Calculated properties

formula	symmetry	system	theory	remark	result
RuSnCaO₆	P-31c, trigonal	-	r2SCAN meta-GGA	-	mean Ca on-site force constant 93 N/m; mean Sn on-site force constant 350 N/m; mean Ru on-site force constant 560 N/m; mean O on-site force constant 191 N/m
AgTaO₇Se₂	Cmcm, orthorhombic	-	r2SCAN+rVV10	without LO-TO splitting	highest Γ-point phonon frequency 947 cm-1
T′-lanthanum cuprate	-	-	r2SCAN meta-GGA	-	temperature derivative of thermal pressure in the a direction at 300 K 4.7 MPa/K; compressive thermal stress along b per unit temperature rise in a fixed cell at 300 K 4.7 MPa/K; thermal pressure slope ∂P_th/∂T along c at 300 K 4.4 MPa/K
Pd₂BiLiO₄	P4/nmm, tetragonal	-	r2SCAN meta-GGA	-	average LO phonon energy 34 meV
ZnCuY₂As₂O₂	P-4m2, tetragonal	for T = 300 K	r2SCAN meta-GGA	-	median group velocity of heat-carrying phonons along the direction of lowest thermal conductivity 2.0 km/s; median lifetime of the phonons responsible for heat conduction along the hardest heat-flow direction 30 ps
scacchite (manganese(II) chloride)	R-3m, rhombohedral	-	r2SCAN+U+rVV10 and HSE06	-	frequency ω of the strongest infrared-active mode 180 cm-1; integrated intensity of the strongest infrared absorption band 410 km/mol; total infrared intensity 482 km/mol; highest LO frequency of the IR-active modes 290 cm-1
AlCo₂Si₂	P-3m1, trigonal	-	r2SCAN meta-GGA	-	orientation-averaged linear CTE (1000 K) 10.9 ppm/K; orientation-averaged linear CTE (1300 K) 11.0 ppm/K
BiInO3	Pna21	-	r2SCAN meta-GGA	-	spontaneous polarization 72.2 μC/cm²; upper-bound estimate of the polarization reversal barrier E_b 12.7 meV atom⁻¹; upper bound on the polar well depth 7.7 meV atom⁻¹; upper limit of the intrinsic coercive field 6.7 MV/cm; energy of the nonpolar reference structure relative to the polar phase 7.7 meV atom⁻¹
Ta2O5	Cm	-	r2SCAN meta-GGA	-	largest component of the Pockels tensor 2.76 pm/V; (n³r)_max 25.9 pm/V; maximum electro-optic figure of merit n³r/ε (ε along the field) 1.15 pm/V
ordered Mg₀.₅Hg₀.₅Te	I-42d, tetragonal	valence-band holes	HSE06+SOC	-	absolute Seebeck coefficient S(T = 300 K) at doping level N = 1e+18 cm⁻³ 489 μV K⁻¹; absolute Seebeck coefficient S(T = 300 K) at doping level N = 1e+19 cm⁻³ 294 μV K⁻¹; absolute Seebeck coefficient S(T = 300 K) at doping level N = 1e+20 cm⁻³ 122 μV K⁻¹; absolute Seebeck coefficient S(T = 300 K) at doping level N = 1e+21 cm⁻³ 34 μV K⁻¹
SrP3	C2/m	holes	HSE06+SOC	-	absolute Seebeck coefficient S(T = 300 K) at doping level N = 1e+18 cm⁻³ 407 μV K⁻¹; absolute Seebeck coefficient S(T = 300 K) at doping level N = 1e+19 cm⁻³ 221 μV K⁻¹; absolute Seebeck coefficient S(T = 300 K) at doping level N = 1e+20 cm⁻³ 91 μV K⁻¹; absolute Seebeck coefficient S(T = 300 K) at doping level N = 1e+21 cm⁻³ 15 μV K⁻¹
Hf2NbTe2	I4/mmm	-	r2SCAN meta-GGA	-	plasma energy ħω_p along a 4.2 eV; ħω_p,c 1.5 eV